Q: What does rev-vdW-DF2//r²SCAN+rVV10 give for the removal of one surface atom as HfBr4(g) on rearranged configuration of clean monoclinic HfO2(001) after HBr adsorption at 11.4 molecules/nm² (periodic surface cell, 1.05 nm² in area) (remark: not checked against measurements; a rebuilt layer, which a real surface needn't reach; an upper bound)?
A: The removal energy at the easiest site found, with any ligands taken from the surface is 2.13 eV.

Task: estimate the RPBE//r²SCAN+rVV10 result for the removal of one surface atom as AlO(g) on RuAl(110) surface carrying 4.0 adsorbed oxygen atoms per nm², with no adsorbates beforehand (periodic surface cell, 1.00 nm² in area) (remark: not checked against measurements; a rebuilt layer, which a real surface needn't reach; an upper bound; r2SCAN+rVV10's magnetism here may be an artefact).
Answer: removal energy at the easiest site found, with any ligands taken from the surface 7.01 eV

Task: estimate the RPBE//r²SCAN+rVV10 result for the removal of one surface atom as TiI3(g) on TiN(100) surface carrying 11.2 adsorbed iodine atoms per nm², with no adsorbates beforehand (periodic surface cell, 0.71 nm² in area) (remark: not checked against measurements; a rebuilt layer, which a real surface needn't reach; an upper bound).
Answer: removal energy at the easiest site found, with any ligands taken from the surface 0.72 eV

Task: estimate the rev-vdW-DF2//r²SCAN+rVV10 result for the removal of one surface atom as TaO2(g) on O adsorbed on clean Ta(110), coverage 4.3 nm⁻² (periodic surface cell, 0.92 nm² in area) (remark: not checked against measurements; an upper bound).
Answer: removal energy at the easiest site found, with any ligands taken from the surface 9.35 eV

Task: estimate the RPBE//r²SCAN+rVV10 result for the removal of one surface atom as AlBr3(g) on initially bare α-Al2O3(1-102), after replacing 1.6 O per nm² by 2 Br each (1.22 nm² cell) (remark: not checked against measurements; a rebuilt layer, which a real surface needn't reach; an upper bound).
Answer: removal energy at the easiest site found, with any ligands taken from the surface 2.40 eV

Q: What does rev-vdW-DF2//r²SCAN+rVV10 give for the removal of one surface atom as SiF4(g) on (0001) face of α-quartz (SiO2), originally adsorbate-free and capped by Si-O-Si bridges, with 2.8 × 10¹⁴ O atoms/cm² each replaced by 2 F (periodic surface cell, 1.44 nm² in area) (remark: not checked against measurements; an upper bound)?
A: The removal energy at the easiest site found, with any ligands taken from the surface is 6.08 eV.

Task: estimate the rev-vdW-DF2//r²SCAN+rVV10 result for the removal of one surface atom as NiO(g) on (010) face of orthorhombic NiSi (Pnma, b shortest), initially bare, with oxygen adsorbed at an areal density of 14.2 atoms nm⁻² (periodic surface cell, 1.13 nm² in area) (remark: not checked against measurements; a rebuilt layer, which a real surface needn't reach; an upper bound; the starting surface has a lower form).
Answer: removal energy at the easiest site found, with any ligands taken from the surface 7.64 eV

Q: What does RPBE//r²SCAN+rVV10 give for the removal of one surface atom as SrF2(g) on tetragonal SrTiO3(001), SrO-ended, hydroxylated and restructured, bearing OH bridged between two Sr as well as lattice OH, with 5.0 HF nm⁻² adsorbed (periodic surface cell, 1.21 nm² in area) (remark: not checked against measurements; a rebuilt layer, which a real surface needn't reach; an upper bound)?
A: The removal energy at the easiest site found, with any ligands taken from the surface is 2.48 eV.

Q: What does RPBE//r²SCAN+rVV10 give for the removal of one surface atom as ZrO2(g) on ZrN(100) surface carrying 14.3 adsorbed oxygen atoms per nm², with no adsorbates beforehand (periodic surface cell, 0.84 nm² in area) (remark: not checked against measurements; a rebuilt layer, which a real surface needn't reach; an upper bound; the slab may be too thin)?
A: The removal energy at the easiest site found, with any ligands taken from the surface is 6.45 eV.

Q: What does HSE06//r²SCAN+rVV10 give for the removal of one surface atom as GeCl2(g) on Ge(111):Cl with one Cl on every top-layer Ge atom, plus 4.8 adsorbed Cl per nm² (periodic surface cell, 1.25 nm² in area) (remark: not checked against measurements; a rebuilt layer, which a real surface needn't reach; an upper bound)?
A: The removal energy at the easiest site found, with any ligands taken from the surface is 1.56 eV.

Q: What does r²SCAN+rVV10 give for the removal of one surface atom as SiBr4(g) on 4H-SiC(0001) with a full H monolayer on the surface Si atoms, after 6.1 nm⁻² of the H have been replaced by Br (periodic surface cell, 0.98 nm² in area) (remark: not checked against measurements; an upper bound; on the hexagonally stacked one of this polytype's two terraces)?
A: The removal energy at the easiest site found, with any ligands taken from the surface is 8.75 eV.

Q: What does HSE06//r²SCAN+rVV10 give for the removal of one surface atom as SiO(g) on Si0.5Ge0.5(100) p(2×2) buckled-dimer surface with 0.8 O atoms nm⁻² adsorbed on the initially clean surface (periodic surface cell, 1.23 nm² in area) (remark: not checked against measurements; a rebuilt layer, which a real surface needn't reach; an upper bound; one random arrangement of the alloy)?
A: The removal energy at the easiest site found, with any ligands taken from the surface is 3.94 eV.

Q: What does rev-vdW-DF2//r²SCAN+rVV10 give for the removal of one surface atom as MgCl2(g) on OH-terminated MgO(111) (initial bridging hydroxyl density 13.1 nm⁻²) with HCl adsorbed at a coverage of 8.7 nm⁻² (periodic surface cell, 0.92 nm² in area) (remark: not checked against measurements; a rebuilt layer, which a real surface needn't reach; an upper bound)?
A: The removal energy at the easiest site found, with any ligands taken from the surface is 2.43 eV.

Q: What does HSE06//r²SCAN+rVV10 give for the removal of one surface atom as H2O(g) on rearranged form of bare monoclinic ZrO2(001), after adsorbing 5.6 HCl per nm² (1.07 nm² cell) (remark: not checked against measurements; a rebuilt layer, which a real surface needn't reach; an upper bound)?
A: The removal energy at the easiest site found, with any ligands taken from the surface is 1.39 eV.

Q: What does rev-vdW-DF2//r²SCAN+rVV10 give for the removal of one surface atom as Ti(g) on rearranged bare C54-TiSi2(001) carrying 11.5 adsorbed S per nm² (periodic surface cell, 1.57 nm² in area) (remark: not checked against measurements; a rebuilt layer, which a real surface needn't reach; an upper bound)?
A: The removal energy at the easiest site found, with any ligands taken from the surface is 7.55 eV.

Q: What does r²SCAN+rVV10 give for the removal of one surface atom as AsBr3(g) on surface formed by adsorbing HBr on bare GaAs(110) at an areal density of 6.7 nm⁻² (periodic surface cell, 1.35 nm² in area) (remark: not checked against measurements; a rebuilt layer, which a real surface needn't reach; an upper bound)?
A: The removal energy at the easiest site found, with any ligands taken from the surface is 4.40 eV.